DFT results

We ran HSE06 on r2SCAN geometries on an In atom (neighbours O at 2.08, 2.08, 2.23, 2.40 and 2.47 Å; nearest metal Zn at 2.98 Å; 3.77 Å from the defect) at an O vacancy holding one H (charge 0; as H on metal; the missing O was bonded to 2 Ga and 1 Zn; nearest metals Ga at 1.7 Å, Ga at 1.8 Å, Zn at 3.1 Å, Zn at 3.4 Å and In at 3.8 Å) in amorphous InGaZnO4 of low density (5.24 g/cm³) (remark: a learned potential made the glass; this form is never the stable one in HSE06) and found that its site-projected s spin magnetisation (PAW sphere) is 0.035 electrons, its np↑ − np↓ within the atomic PAW sphere is 0.032 electrons and its spin-up minus spin-down d occupation in the atom's PAW sphere is 0.010 electrons. We ran LAK on r2SCAN geometries on a Ga atom (neighbours O at 1.79, 1.82, 1.86 and 1.89 Å; nearest metal Zn at 2.78 Å; 2.76 Å from the defect) at interstitial H (charge 0; as H on metal; nearest metals Zn at 1.8 Å, Ga at 2.8 Å, Zn at 2.9 Å, Zn at 3.0 Å and Zn at 3.2 Å) in amorphous InGaZnO_x (In/Ga/Zn molar ratio 1/3/6) (remark: a learned potential made the glass; the structure isn't a minimum in HSE06; this form is never the stable one in HSE06) and found that its site-projected s spin magnetisation (PAW sphere) is -0.001 electrons, its np↑ − np↓ within the atomic PAW sphere is -0.003 electrons and its spin-up minus spin-down d occupation in the atom's PAW sphere is -0.001 electrons. When a Ga atom (neighbours O at 1.84, 1.86, 1.91 and 1.93 Å; nearest metal Ga at 3.23 Å; 4.41 Å from the defect) at an O vacancy (charge +1; the missing O was bonded to 3 In and 1 Ga; nearest metals Ga at 1.8 Å, In at 2.3 Å, In at 2.6 Å, In at 2.7 Å and Ga at 3.6 Å) in amorphous In-Ga mixed oxide with a molar In-to-Ga ratio of 1:1 is calculated with r²SCAN (remark: a learned potential made the glass; this form is never the stable one in HSE06), the site-projected s spin magnetisation (PAW sphere) is 0.005 electrons, the np↑ − np↓ within the atomic PAW sphere is 0.005 electrons and the spin-up minus spin-down d occupation in the atom's PAW sphere is 0.002 electrons. When an O atom (neighbours Zn at 1.98 Å (which has 4 O), In at 2.08 Å (5 O), In at 2.14 Å (6 O); 3.71 Å from the defect) at an O vacancy holding one H (charge 0; as H on metal; the missing O was bonded to 3 Ga; nearest metals Ga at 1.8 Å, Ga at 2.0 Å, Ga at 2.3 Å, In at 2.9 Å and Zn at 3.1 Å) in amorphous In-Ga-Zn oxide (In:Ga:Zn = 1:4:1) is calculated with LAK on r2SCAN geometries (remark: a learned potential made the glass; the structure isn't a minimum in HSE06; this form is never the stable one in HSE06), the site-projected s spin magnetisation (PAW sphere) is 0.007 electrons and the np↑ − np↓ within the atomic PAW sphere is 0.078 electrons. We ran LAK on r2SCAN geometries on a Ga atom (neighbours O at 1.83, 1.88, 1.97, 2.01 and 2.04 Å; H at 2.05 Å; nearest metal Ga at 2.98 Å; 2.03 Å from the defect) at an O vacancy holding one H (charge 0; as H on metal; the missing O was bonded to 3 Ga; nearest metals Ga at 1.8 Å, Ga at 2.0 Å, Ga at 2.7 Å, Ga at 3.1 Å and Ga at 3.4 Å) in amorphous In-Ga mixed oxide with a molar In-to-Ga ratio of 1:5 (remark: a learned potential made the glass; this form is never the stable one in HSE06) and found that its site-projected s spin magnetisation (PAW sphere) is 0.005 electrons, its np↑ − np↓ within the atomic PAW sphere is 0.005 electrons and its spin-up minus spin-down d occupation in the atom's PAW sphere is 0.002 electrons. We ran LAK on r2SCAN geometries on a Ga atom (neighbours O at 1.84, 1.93, 1.93, 1.94 and 2.15 Å; nearest metal Ga at 2.87 Å; 2.54 Å from the defect) at interstitial H (charge 0; as H on metal; nearest metals Zn at 1.8 Å, Zn at 2.3 Å, Ga at 2.5 Å, Ga at 2.9 Å and Ga at 3.1 Å) in amorphous Ga-Zn mixed oxide with a molar Ga-to-Zn ratio of 5:1 (remark: a learned potential made the glass; this form is never the stable one in HSE06) and found that its site-projected s spin magnetisation (PAW sphere) is -0.002 electrons, its np↑ − np↓ within the atomic PAW sphere is -0.003 electrons and its spin-up minus spin-down d occupation in the atom's PAW sphere is 0.000 electrons. When a Ga atom (neighbours O at 1.84, 1.85, 1.86 and 1.95 Å; nearest metal Zn at 2.76 Å; 4.65 Å from the defect) at an O vacancy (charge +1; the missing O was bonded to 1 Ga and 2 Zn; nearest metals Zn at 1.6 Å, Zn at 2.0 Å, Ga at 2.8 Å, Ga at 3.2 Å and Ga at 3.4 Å) in amorphous Ga-Zn oxide (Ga:Zn = 1:1) is calculated with r²SCAN (remark: a learned potential made the glass; this form is never the stable one in HSE06), the site-projected s spin magnetisation (PAW sphere) is 0.003 electrons, the np↑ − np↓ within the atomic PAW sphere is 0.001 electrons and the spin-up minus spin-down d occupation in the atom's PAW sphere is 0.000 electrons.